Computed values

(010)-oriented Ga₂AlAsTe₃ surface (Cm), terminated by Ga₂AlAsTe₃ over Ga₂AlAsTe₃ | r2SCAN+rVV10 | surface energy 0.53 J/m²
Pb₅O₄(SO₄) (tetrabasic lead sulphate) (P2₁/c), point defect F_{O}, Wyckoff 4e, fractional coordinates (0.14, 0.67, 0.21), defect formation energy minimized over allowed chemical potentials | r2SCAN with HSE06 band edges | formation energy with Fermi level at valence band top (charge +1) -1.88 eV | formation energy with Fermi level at valence band top (charge -1) 4.24 eV
(110)-oriented SrB₄S₇ surface (Pmn2₁), terminated by B over S, from the bulk band edges | HSE06 | electron affinity 2.88 eV
(201̄)-oriented Ba₂Pd(PO₄)₂ surface (C2/m), terminated by Ba over O, from the bulk band edges | r2SCAN | ionization energy 4.25 eV
3R-molybdenum(IV) telluride, point defect Tm_{Mo}, in the growth regime where the defect forms most readily | r2SCAN+rVV10 with HSE06 band edges (remark: further charges may be stable) | formation energy with Fermi level at valence band top (charge 0) 2.62 eV | formation energy with Fermi level at valence band top (charge -1) 2.85 eV
Cu₂HgSnTe₂Se₂ (C2), point defect V_{Sn}, in the growth regime where the defect forms most readily | r2SCAN+rVV10 with HSE06 band edges | formation energy with Fermi level in mid gap 2.01 eV
Nb4NiSi (P4/mcc), (001) surface, ending in half a plane of NiSi over 4 Nb | r2SCAN | outer atoms move out from slab middle (Ni) -0.08 Å | outer atoms move out from slab middle (Si) -0.11 Å
CaGa2O4 (Pna21), La on Ca's site, site 4a at 0.11 0.0 0 | HSE06 | transition level above valence band (+1/0) 4.83 eV | transition level below conduction band (+1/0) 0.04 eV
sinoite (disilicon dinitride oxide), point defect Mo_{Si} | DD-RSH-CAM | zero phonon line (electron capture at charge +1) 5.14 eV | relaxation energy (electron capture at charge +1) 1.01 eV | mean phonon energy (electron capture at charge +1) 115 meV | lower bound on the Huang Rhys factor (electron capture at charge +1) 8.8 | classical barrier to nonradiative capture (electron capture at charge +1) 4.24 eV | emission peak if radiative (electron capture at charge +1) 4.13 eV
Mg2GaPN4 (Pmn21), Al on Mg's site | HSE06 | transition level above valence band (+1/-1) 3.74 eV | transition level below conduction band (+1/-1) 0.31 eV
NiAs-type baria, point defect N_{O} | r2SCAN with HSE06 band edges | zero phonon line (hole capture at charge -1) 2.13 eV | relaxation energy (hole capture at charge -1) 0.66 eV | mean phonon energy (hole capture at charge -1) 33 meV | lower bound on the Huang Rhys factor (hole capture at charge -1) 20.3 | classical barrier to nonradiative capture (hole capture at charge -1) 0.82 eV | emission peak if radiative (hole capture at charge -1) 1.47 eV
Os₂Si₃ (osmium sesquisilicide) (Pbcn), point defect Hᵢ, in the growth regime where the defect forms most readily | r2SCAN with HSE06 band edges | formation energy with Fermi level at valence band top (charge +1) 0.46 eV | formation energy with Fermi level at valence band top (charge 0) 1.88 eV